Computed values

Q: What does HSE06 on r2SCAN geometries give for an H atom (of a hydroxyl; nearest O at 0.995 and 1.77 Å; its O has Zn at 1.94 Å (which has 4 O), Zn at 2.12 Å (4 O), In at 2.32 Å (5 O)) at interstitial H (charge -1; as a hydroxyl; nearest metals Zn at 2.3 Å, Zn at 2.4 Å, Ga at 3.0 Å, In at 3.0 Å and Zn at 3.0 Å) in low-density amorphous InGaZnO4 (5.53 g/cm³) (remark: such values missed their lab check, which had only other elements; a learned potential made the glass; metals trap two of the electrons, and in HSE06 such forms are almost never as stable as charge +1; includes a lasting rearrangement of the glass)?
A: The ²H QCC (C_Q) is 0.213 MHz and the quadrupole asymmetry parameter η is 0.07.